Simulation summary

| formula | space group | system | functional | remark | result |
|---|---|---|---|---|---|
| In$_{4}$AsP$_{3}$ | P$\bar{4}$3m | $\mathrm{Bi_{P}}$, an ordered alloy, with the pure elements as reservoirs | HSE | not checked against measurements | defect formation energy E^f for a mid-gap Fermi level 1.12 eV; q minimizing the formation energy E$_{f}$(q) at E$_{F}$ = E$_{g}$/2 above the VBM 0.00 e; E$_{f}$(q = 0, E$_{F}$ = E$_{VBM}$) 1.12 eV |
| rock-salt lead(II) selenide | - | $\mathrm{C_{i}}$, with the pure elements as reservoirs | HSE | a lower state may be missing; not checked against measurements | defect formation energy E^f for a mid-gap Fermi level 5.02 eV; q minimizing the formation energy E$_{f}$(q) at E$_{F}$ = E$_{g}$/2 above the VBM 0.00 e; E$_{f}$(q = +4, E$_{F}$ = E$_{VBM}$) 4.40 eV; E$_{f}$(q = +2, E$_{F}$ = E$_{VBM}$) 4.61 eV; E$_{f}$(q = 0, E$_{F}$ = E$_{VBM}$) 5.02 eV; E$_{f}$(q = -2, E$_{F}$ = E$_{VBM}$) 6.06 eV |